Calculated properties

| compound | symmetry | case | theory | result |
|---|---|---|---|---|
| tetragonal Ta₂RuCu | I4/mmm | - | LDA | mean density of states in a window of roughly ±0.2 eV centred on EF 0.704 states/eV per atom; mean Fermi velocity ⟨vF⟩ 4.779 10⁵ m/s |
| tetragonal VZrCSi | P4/mmm | fixed HfZrCSi cell | LDA (VWN) | mean density of states in a window of roughly ±0.2 eV centred on EF 0.731 states/eV per atom; mean Fermi velocity ⟨vF⟩ 2.799 10⁵ m/s; highest spin magnetic moment among all atomic sites 0.000 μB |
| rhombohedral HfNbC₂ | R3̄m | fixed HfZrC₂ cell | PBE+SOC | mean density of states in a window of roughly ±0.2 eV centred on EF 0.343 states/eV per atom; mean Fermi velocity ⟨vF⟩ 6.009 10⁵ m/s |
| cubic MgLiBi | F4̄3m | - | GGA-PBEsol | mean density of states in a window of roughly ±0.2 eV centred on EF 0.250 states/eV per atom; mean Fermi velocity ⟨vF⟩ 6.565 10⁵ m/s; arithmetic mean of the Voigt and Reuss shear moduli 16.57 GPa; VRH Young's modulus 43.24 GPa; second-order elastic constant C11 49.77 GPa; second-order elastic constant C12 30.45 GPa |